{"formula": "HfO2", "sg": "Pca21", "case": "Al on Hf's site next to Ta on Hf's site, charge +1, spin 1/2, about C1 symmetry, nucleus: O with 1 Al at 1.96 Å and 2 Hf at 2.04 to 2.17 Å, 2.4 Å from the atom with the most spin", "xc": "DD-PBE0 on HSE06 geometries", "remark": "the electron may be partly the host's own", "isotropic ¹⁷O hyperfine coupling a [MHz]": -28.7, "axial ¹⁷O hyperfine coupling b (A∥ = a + 2b) [MHz]": -27.1, "quadrupole coupling eQVzz/h of ¹⁷O [MHz]": -1.88, "net spin on the atom (in its Voronoi cell) [electrons]": 0.161}
{"formula": "θ-aluminum(III) oxide", "sg": "C2/m", "case": "Mg_Al center, charge 0, spin 1/2, on the Al site with 6 O at a mean 1.93 Å, about C1 symmetry, nucleus: O with 2 Al at 1.83 to 1.96 Å and 1 Mg at 2.12 Å, with the most spin", "xc": "PBEsol on HSE06 geometries", "remark": "HSE06, which gave the structure, may spread the hole too far", "isotropic ¹⁷O hyperfine coupling a [MHz]": -17.6, "axial ¹⁷O hyperfine coupling b (A∥ = a + 2b) [MHz]": -64.7, "quadrupole coupling eQVzz/h of ¹⁷O [MHz]": -6.03, "net spin on the atom (in its Voronoi cell) [electrons]": 0.437}
{"formula": "α-quartz silicon(IV) oxide", "sg": "P3_221", "case": "Pb_Si center, charge -1, spin 1/2, about C1 symmetry, nucleus: O with 1 Si at 1.58 Å and 1 Pb at 2.10 Å, 2.1 Å from the atom with the most spin", "xc": "PBEsol on HSE06 geometries", "isotropic ¹⁷O hyperfine coupling a [MHz]": -63.9, "axial ¹⁷O hyperfine coupling b (A∥ = a + 2b) [MHz]": -17.3, "quadrupole coupling eQVzz/h of ¹⁷O [MHz]": -3.95, "net spin on the atom (in its Voronoi cell) [electrons]": 0.108}
{"formula": "magnesium monoxide", "case": "substitutional vanadium impurity at the Mg site, charge +2, spin 1/2, about D4h symmetry, nucleus: O with 1 V at 1.99 Å and 5 Mg at 2.13 to 2.27 Å, 1.99 Å from the atom with the most spin, mean of 4 alike", "xc": "DD-PBE0 on HSE06 geometries", "isotropic ¹⁷O hyperfine coupling a [MHz]": 0.06, "axial ¹⁷O hyperfine coupling b (A∥ = a + 2b) [MHz]": -5.10, "quadrupole coupling eQVzz/h of ¹⁷O [MHz]": -2.24, "net spin on the atom (in its Voronoi cell) [electrons]": 0.019}